First-principles data

Formula; Symmetry; Case; Method; Result
TiPdGe; P31m; neutral vacancy on the titanium sublattice, periodic cell with 27 atoms; DFT-PBE; "mean radial displacement of the defect's first coordination shell (positive outward) 0.009 Å; largest host-atom relaxation distance 0.540 Å"
Hf8C5; R-3m; titanium-on-hafnium substitution (3-fold site), on 1 of 16 sublattice sites; DFT-r2SCAN; "unit cell dimension a 6.530 Å; unit cell dimension c 15.95 Å; ⟨d_NN⟩ (dopant site, 3-fold coordination) 2.164 Å; lattice volume change on a per-atom basis -0.898 %"